Computed values

Formula & Space group & System & Method & Calculated Eg [eV] \\
\hline
WZrO₅ & Pm & - & r2SCAN & 1.31 \\
Zn₂Ca₂S₃Se(112̄0) surface & P3m1 & 8.3 Å thick film & HSE06@PBE & 3.32 \\